- gaseous carbon tetrafluoride (CF4), C atom (bonded to 4 F), isolated molecule: HSE06 ΔSCF on r2SCAN+rVV10 geometries C 1s BE (vs. E_vac, one-point calibration to experiment) 301.98 eV, XPS chemical shift of C 1s vs. C bonded to 4 H in CH4(g) 11.14 eV
- a-InGaZnO (In:Ga:Zn = 1:2:1), Ga atom (bonded to 4 O; 3.25 Å from the defect) at an O vacancy (charge +2; the missing O was bonded to 2 Ga and 1 Zn; nearest metals Zn at 2.1 Å, Ga at 2.7 Å, Ga at 2.9 Å, Ga at 3.3 Å and Ga at 3.3 Å): r2SCAN meta-GGA (remark: not checked against measurements; a learned potential made the glass; includes a lasting rearrangement of the glass; without the cell's charged background, about 0.2 eV higher per unit of positive charge; with the core hole its sign may differ) Ga 1s XPS binding energy shift (initial-state approximation) referenced to the mean of all Ga sites in the defect-free film 0.29 eV, initial-state Ga 1s core-level shift (CLS) from the same atom's binding energy in the pristine structure 0.03 eV
- the aqueous conversion of [Ru(HO2)(OH)(H2O)4]²⁺ (octahedral, triplet, ligand bound by 1 O, protonated at O) to [Ru(HO2)(OH)(H2O)4]²⁺ (octahedral, singlet, ligand bound by 1 O, protonated at O), ligand, in any protonation state: peroxide: LC-ωPBE-D3(BJ)/SMD//B3LYP-D4 with no outer waters (remark: not checked against measurements) standard ΔG at 25 °C 15.6 kJ mol⁻¹
- Mg in place of Ga at the 180° domain wall on (21-30) in wurtzite GaN, an IDB* with a kink every 2½ cells, whose step moves those kinks, charge -1, one defect per 87 Å² of wall: HSE06 on r2SCAN+rVV10 geometries (remark: not checked against measurements; uncorrected for its images' field, which can attract the wall) activation energy for the domain wall to step through the defect (easier direction) 1.060 eV, barrier to the wall stepping through the defect in the less favorable direction 1.064 eV, E_a for domain-wall motion past the defect (overall, easy direction) 1.231 eV, overall barrier to wall passage through the defect, higher-barrier direction 1.289 eV
- gaseous WF5, name: tungsten pentafluoride: ωB97M-V//ωB97X-D3(BJ) cation relaxation energy (E_relaxed − E_neutral geometry) -0.57 eV, ΔE_relax (anion, neutral geometry → anion geometry) -0.70 eV
- Mg-substituted wurtzite ZnO (16.7% cation-site substitution), (0001) film with ε_xx = ε_yy = +1% in the film plane, one Zn40Mg8O48 SQS supercell, all dipoles reversed together via the layered hexagonal structure: HSE06 on r2SCAN+rVV10 geometries (remark: not checked against measurements) barrier height for polarization switching 210.1 meV per formula unit
- Si(100)-(2×1) surface with every surface dimer terminated by one Cl per atom, etch step (*Si)2(*SiCl)GeCl + HCl(g) → (*Si)(*SiCl)GeCl2 + *SiH (HCl breaking the Ge-Si back bond; Ge in place of the reacting Si atom), in-plane supercell area: 1.18 nm2: r2SCAN+rVV10 (remark: this method missed its lab check on barriers; a lower path may exist) reaction barrier with respect to the adsorbed reactant 1.71 eV, energy of the TS referenced to the separated reactants 1.53 eV, E_b,rev 1.11 eV, overall activation energy, taken as the largest climb from any state to a later one 1.71 eV
- gas-phase reaction SiFI3 → SiFI2 + I: r2SCAN+rVV10//PBE0-D3(BJ) Δ_rH(298 K) 276.2 kJ mol⁻¹
- an isolated pair of neutral Na and Xe atoms, lowest electronic state found, classical scattering by the repulsive part of the potential, by centre-of-mass energy: scalar-relativistic r2SCAN (remark: not checked against measurements; the basis may hold a barely bound electron too tightly) σ_m at 3000 eV 0.526 Å²
- amorphous InGaO_x (In/Ga = 2/1), O atom (of a hydroxyl; neighbours Ga at 1.92 Å (which has 5 O), In at 2.11 Å (6 O); H at 0.967 Å; 0.97 Å from the defect) at interstitial H (charge -1; as a hydroxyl; nearest metals Ga at 2.4 Å, In at 2.6 Å, In at 2.6 Å, Ga at 2.8 Å and In at 2.9 Å): r2SCAN ΔSCF (remark: a learned potential made the glass; metals trap two of the electrons, and in HSE06 such forms are almost never as stable as charge +1; without the cell's charged background, about 0.2 eV higher per unit of positive charge) XPS chemical shift ΔE_b of the O 1s level relative to its mean in the defect-free film 1.68 eV
- pristine W(110), tetrakis(ethylmethylamido)hafnium adsorbed on a full inhibitor layer of acetylacetone (enol) (bound by Hacac → C5H7O2* + ½ H2; 2.7 per nm²), less one molecule per cell,, 1.48 nm² periodic slab model: transition-state theory on optB88-vdW//r2SCAN+rVV10 (remark: not checked against measurements; with estimated vibrations) Arrhenius activation energy for molecular desorption (250 °C) 1.12 eV, lg(k_des/s⁻¹), molecular desorption, T = 150 °C 7.1, lg(k_des/s⁻¹), molecular desorption, T = 250 °C 9.7, lg(k_des/s⁻¹), molecular desorption, T = 350 °C 11.4
- Ta2N (P-31m), Cu migration by the vacancy mechanism, on Ta's site, paired with a vacancy of Ta: HSE06 on r2SCAN geometries (remark: not checked against measurements; a hybrid on so coarse a k-mesh is unreliable in a metal; activation energies built on it missed their lab check) activation energy for migration within the (001) plane 3.47 eV
- disordered RuO2 layer on Ru(0001), with 3.8 OH per nm² (a model of ruthenium's native oxide), reaction O-H* + Ru(tmm)(CO)3 → O-Ru(CO)3(tmm·H)* (Ru(tmm)(CO)3 = tricarbonyl(trimethylenemethane)ruthenium) at a full inhibitor layer of butanethiol (bound by BuSH + OH* → C4H9S* + H2O; 3.8 per nm²), less one molecule per cell,, 1.57 nm² cell: rev-vdW-DF2//r2SCAN+rVV10 (remark: not checked against measurements; a higher saddle may lie on the way; an unconfirmed saddle; its electronic state is in doubt; one patch of a glass that a learned potential made; the reference layer relaxed to a lower form) transition-state energy referenced to the reactants at infinite separation 1.38 eV, energy barrier with respect to the adsorbed state 1.88 eV, E_TS(inhibited) − E_TS(uninhibited), each at its best site 1.28 eV
- cubic BAs (F-43m, no. 216), substitutional sodium impurity at the boron site: HSE06 hybrid DFT (remark: not converged with the cell's size) charge-state transition level (+/0) referenced to the VBM 0.35 eV, charge-state transition level (+/0) under the CBM 1.48 eV, charge-state transition level (0/−) referenced to the VBM 1.04 eV, charge-state transition level (0/−) under the CBM 0.79 eV
- surface-bound MoF4 on silicon-terminated Mo5Si3(110): r2SCAN+rVV10//rev-vdW-DF2 (remark: the same calculation in rev-vdW-DF2 missed its lab check) E_ad (negative = bound) -2.52 eV, formation energy E_f with respect to solid molybdenum and gaseous HF and H2 -2.53 eV
- wurtzite BeO, substitutional sulfur impurity at the oxygen site, uncharged defects, concentration 1×10^20 cm^-3: HSE06 (partly with r2SCAN force constants) + T-matrix and Boltzmann transport (remark: the same calculation in r2SCAN missed its lab check) average defect scattering rate of 3 THz phonons from the force-constant difference alone 0.16 ns⁻¹, average defect scattering rate of 4 THz phonons from the force-constant difference alone 0.59 ns⁻¹, average defect scattering rate of 6 THz phonons from the force-constant difference alone 4.2 ns⁻¹, average defect scattering rate of 8 THz phonons from the force-constant difference alone 17 ns⁻¹, average defect scattering rate of 12 THz phonons from the force-constant difference alone 60 ns⁻¹, average defect scattering rate of 16 THz phonons from the force-constant difference alone 49 ns⁻¹
- Sb in place of one Ni atom in the top plane of the Ni-terminated δ-Ni2Si(100) surface, axes b < a < c: rev-vdW-DF2 (remark: this method missed its lab check on pure metals; reference state: run without spin, though it may be magnetic) impurity segregation energy, E(this site) − E(same site type 4.4 Å deep) -4.13 eV
- BN (F-43m, no. 216), slip by 1/2[110] on (001), d = 0.90 Å between the atomic planes on either side of the cut: r2SCAN meta-GGA length of the slip vector, b 2.552 angstrom
- gas-phase dissociative ionization e⁻ + MoMeCl → MoMe + Cl⁺ + 2 e⁻: ωB97M-V//ωB97X-D3(BJ) (remark: not checked against measurements) thermodynamic threshold energy at 0 K 17.09 eV
- transition state of the gas-phase ligand exchange Cu(Me-amd) + Al(CH3)3 → Cu(CH3) + Al(Me-amd)(CH3)2, singlet path, step 2 of 2; Me-amd: N,N'-dimethylacetamidinate: ωB97X-D3(BJ) Al–N separation for the bond created by the reaction 1.93 angstrom, Mayer bond index of the Al-N bond that the reaction creates 0.96
- gaseous LuBr⁻, doublet, anion of: lutetium monobromide: ωB97X-D3(BJ) (remark: more diffuse functions might bind the anion more) Lu–Br distance 2.585 angstrom
- hydroxylated hexagonal La2O3(0001), with 10.0 OH per nm², reaction O-H* + Hf(NMe2)4 → O-Hf(NMe2)3* + HNMe2 (first ligand exchange), 1.20 nm² cell: HSE06-D3(BJ)//r2SCAN+rVV10 (remark: r2SCAN+rVV10 missed its lab check on barriers) activation energy with respect to the adsorbed reactant 0.33 eV, apparent barrier referenced to separated reactants -1.92 eV, reverse reaction barrier relative to the adsorbed product state 0.34 eV, energetic span of the reaction path, desorption included (largest rise from any state to a later one) 0.59 eV
- ZnO (P63mc) with Sc on 6.25% of the Zn sites (2.6×10²¹ cm⁻³), periodic array of neutral dopants, at the undoped r2SCAN lattice, site symmetry 3m: r2SCAN meta-GGA (remark: not checked against measurements) ⟨d_NN⟩ around Sc 1.988 angstrom, minimum nearest-neighbour distance of Sc 1.987 angstrom, length of the longest bond between scandium and its nearest neighbours 1.992 angstrom, displacement of the Sc atom from its ideal lattice site 0.05 angstrom, ⟨d_NN⟩ of the replaced atom in the pure host 1.973 angstrom
- RuAl (Pm-3m, no. 221), Cr on Al's site at the antiphase boundary on (112), 1/2[11-1] shift, after a sideways translation away from the ideal geometry: RPBE on r2SCAN geometries (remark: not checked against measurements; this method finds another magnetic state) ΔE_seg (site adjacent to the fault plane, nearest position, negative = segregation favored) -0.289 eV